Within HSE06, Ga on In's site next to Zn on In's site in bixbyite In2O3 (Ia-3) (charge 0, spin 1/2, on the In site with 6 O at a mean 2.18 Å and the In site with 6 O at a mean 2.19 Å, about C1 symmetry, nucleus: In with 6 O at 2.13 to 2.31 Å, 2.31 Å from the atom with the most spin) (remark: a lower, rearranged state exists; the isotropic part lacks core polarization) is found to have an A_iso(¹¹⁵In) of -49.0 MHz and an axial component of the ¹¹⁵In hyperfine tensor, (A∥ − a_iso)/2 of -2.32 MHz.